Calculated properties

DFT-r2SCAN predicts that La3Ni [Pnma] has a La–Ni nearest-neighbor distance of 2.71 Å.